| Formula | Case | Functional | Remark | Distance from the Ga atom to its nearest neighbour, C (charge 0) [Å] | Displacement of the Ga atom from the lattice site (charge 0) [Å] |
|---|---|---|---|---|---|
| beta-silicon carbide | Si-site Ga | r2SCAN meta-GGA | this charge state isn't settled | 1.94 | 0.17 |